Calculations on an interface-adjacent O vacancy for o-HfO2(100) on a-SiO2 (3.0 Å into the orthorhombic HfO2 from interface 1, at a site bonded to 4 Hf, Fermi level at the VBM of orthorhombic HfO2, against O2 molecules) with HSE (remark: one site in one model; not checked against measurements) yield a ΔHf (q = +2) of -1.85 eV, a ΔHf (q = +1) of 2.21 eV, a ΔHf (q = 0) of 6.37 eV, a ΔHf (q = -1) of 11.82 eV and a ΔHf (q = -2) of 17.11 eV.
Calculations on the (N_Ge–In_Ge) defect complex in diamond-cubic germanium (lowest-energy configuration for each charge state) with r²SCAN yield an acceptor ionization energy (0/-) of 0.29 eV, a ∂(ε(0/-1) − E_VBM)/∂P of 26 meV/GPa and a pressure coefficient of EC − ε(0/-1) of 20 meV/GPa.
Calculations on the removal of one surface atom as TiO2(g) on TiSi2(C54)(001), rearranged from the bare surface, at 23.0 adsorbed O per nm² (1.57 nm² surface cell) with r2SCAN+rVV10 (remark: not checked against measurements; a rebuilt layer, which a real surface needn't reach; an upper bound) yield an energy cost of removal at the easiest site found, with any ligands abstracted from the surface of 10.13 eV.
Calculations on the reaction Ni(iPr-amd)2* → Ni(iPr-amd)* + iPr-amd* on Ni/Si-terminated NiSi(111) precovered with 0.6 iPr-amd per nm² (1.54 nm² cell, iPr-amd: N,N'-diisopropylacetamidinate) with optB88-vdW//rev-vdW-DF2 (remark: the same calculation in rev-vdW-DF2 missed its lab check on clean surfaces' barriers; the surface itself rearranges; the layer rearranges into a higher form than its reference, and a lower one may exist; DFT didn't follow the whole path) yield an activation energy from the adsorbed reactant of 1.09 eV and a transition-state energy referenced to the vapor-phase reactant of -1.75 eV.
Calculations on a Si atom (bonded to 4 O at 1.61 to 1.64 Å; 3.5 Å from the defect's centre; 2.4 Å into the amorphous SiO2 from the interface) at interstitial H (charge +1; 2.0 Å into the amorphous SiO2 from the interface) in a stack of amorphous ZrO2 film on amorphous SiO2 with HSE06 ΔSCF (remark: atoms' shifts narrowly missed their lab check; one small model of the interface; the frozen core made Si's shifts 12% too large in test molecules) yield a silicon 2p binding energy minus its average over the interior of the amorphous SiO2 lacking the defect of 0.01 eV.
With ωB97X-D3(BJ), we obtain for SnCl4 + (CH3)3CNH2 → Sn((CH3)3CNH)Cl3 + HCl (protonolysis, gas phase) a new Sn–N bond length in the first product of 1.98 Å, a MBO of the newly formed Sn–N bond in product 1 of 1.02, a partial atomic charge (Hirshfeld) on Sn in product 1 of 0.57 e, a length of the newly formed H–Cl bond in the second product of 1.28 Å and a Mayer bond order of the second product's new hydrogen–chlorine bond of 0.99.
With DD-PBE0 on HSE06 geometries, we obtain for the Pt_Si defect in 3C-silicon carbide (3C polytype, charge 0, spin 1, about Cs symmetry, nucleus: C with 3 Si at 1.84 to 1.88 Å and 1 Pt at 2.05 Å, 2.05 Å from the atom with the most spin) (remark: the ground state is unsure) an isotropic ¹³C hyperfine coupling constant of 8.83 MHz, a ¹³C anisotropic hyperfine parameter b (A∥ = a + 2b) of 8.16 MHz and a site spin magnetisation (Voronoi-cell integration) of 0.205 electrons.
Calculations on Mg on Ti's site next to a vacancy of O in rutile TiO2 (P42/mnm) (charge -1, spin 1/2, about C1 symmetry) with HSE yield a total net spin on magnesium atoms of 0.00 electrons, a total net spin on oxygen atoms of 0.05 electrons and a total net spin on titanium atoms of 0.95 electrons.
With HSE, we obtain for F on O's site next to a vacancy of Mg in MgO (Fm-3m) (charge +2, spin 3/2, about C2v symmetry, nucleus: O with 5 Mg at 2.13 to 2.25 Å, 2.96 Å from the atom with the most spin) (remark: HSE06, which gave the structure, may spread the hole too far) a ¹⁷O A-tensor eigenvalue of smallest magnitude of 20.5 MHz, a ¹⁷O A-tensor eigenvalue of intermediate magnitude of 22.9 MHz, a ¹⁷O A-tensor eigenvalue of largest magnitude of -88.6 MHz and a core-polarization contribution to the ¹⁷O isotropic hyperfine coupling constant of 31.7 MHz.
With ωB97X-D3(BJ), we obtain for the transition state of the gas-phase silylation Pt(CH3)2(cod) + SiHCl3 → Pt(SiCl3)(CH3)(cod) + CH4 (singlet path, step 1 of 2; cod: 1,5-cyclooctadiene) a H-C bond distance (bond that forms during the reaction) of 2.75 Å and a Mayer bond order for the hydrogen–carbon bond established in the course of the reaction of 0.00.
Calculations on the reaction Ta-N + H2 → Ta-H + H-N of one molecule with one Ta-N bond in Ta3N5 (amorphous) (at one 2.2 Å bond picked for a low transition state, with the attacked Ta bonded to 6 N, and the leaving N to 4 Ta at angles of 96°, 98° and 160° to the bond, at the transition state) with r2SCAN+rVV10 (remark: a learned potential made the glass; the attacked bond doesn't fully break) yield an atoms-in-molecules (AIM) charge on the Ta undergoing attack of 2.56 e, an AIM charge on the departing nitrogen atom of -1.52 e, a Bader charge q of the attacking H from the incoming molecule of -0.33 e and a Bader charge on the transferred H atom of 0.25 e.
With r²SCAN, we obtain for an In vacancy near the interface of Al2O3 on cation-terminated In0.5Ga0.5As(001) (0.3 Å into the In0.5Ga0.5As from interface 2, the lower cation-terminated (001) face of In0.5Ga0.5As against Al2O3, at a site bonded to 2 As + 3 O, Fermi level at the VBM of In0.5Ga0.5As, against tetragonal In) (remark: one site in one model; the defect moves or rebonds away from this site; includes a wider rearrangement of the stack; not converged with the cell's size; not checked against measurements) a ΔHf (q = +1) of 2.72 eV.
With HSE, we obtain for an O vacancy with added H near the interface of amorphous HfO2 on amorphous Al2O3 (1.9 Å into the amorphous HfO2 from interface 1) (remark: one site in one model; the passivant doesn't stay bonded at the defect) a total spin magnetisation in charge state +3 of 0.00 μ_B, a nearest-neighbor distance of the H atom, to O, charge state +3 of 0.961 Å and an IAO charge of the H atom, charge state +3 of 0.35 e.
With transition-state theory on r2SCAN+rVV10, we obtain for one adsorbed Zn atom at an A-type step (square, {100}-like step face) on Zn(0001) (remark: this method missed its lab check on barriers; only a scale, as the barrier is under 3 kT) an on-terrace surface-diffusion hopping rate per path at 25 °C of 4.1e+11 s⁻¹, an on-terrace surface-diffusion hopping rate per path at 100 °C of 4.6e+11 s⁻¹, an on-terrace surface-diffusion hopping rate per path at 250 °C of 5.4e+11 s⁻¹ and an on-terrace surface-diffusion hopping rate per path at 400 °C of 5.9e+11 s⁻¹.
With rev-vdW-DF2, we obtain for atomic H adsorbed on ferromagnetic Co(0001) (weakest-bound H at 14.7 atoms/nm² (7/cell), most stable site, others still adsorbed) a vertical position of H above the clean surface's outermost atoms of 0.96 Å, a closest hydrogen–cobalt contact distance of 1.67 Å, a r(H···H) to the closest other H in the layer of 2.45 Å, a partial charge on H from Bader analysis of -0.24 e and a change in the slab's magnetic moment of -2.5 μ_B.
With HSE, we obtain for Ca on Al's site next to Ca on Al's site in wurtzite AlN (P63mc) (in its lowest form at each charge) (remark: not checked against measurements) a lowest eigenvalue of the elastic dipole tensor in charge state -1, with the Fermi level at the VBM (positive for lattice expansion) of 18.8 eV, a middle eigenvalue of the elastic dipole tensor, charge state -1, EF at the valence band maximum (positive for lattice expansion) of 40.5 eV and a largest elastic dipole eigenvalue at charge -1, Fermi energy at the valence-band maximum (positive if the lattice expands) of 41.7 eV.